Hf$_2$TiSe$_4$S$_2$ [No. 2] | HSE03 (remark: doubtful: it includes the strain energy of another functional's geometry) | ΔE$_{mix}$ vs. R$\bar{3}$ Hf$_2$TiSe$_6$ and R$\bar{3}$ Hf$_2$TiS$_6$: 0.139 meV atom⁻¹
Hf2TiSeS5 [P1] | optB88-vdW (remark: doubtful: it includes the strain energy of another functional's geometry) | ΔE$_{mix}$ vs. R$\bar{3}$ Hf$_2$TiSe$_6$ and R$\bar{3}$ Hf$_2$TiS$_6$: 1.133 meV atom⁻¹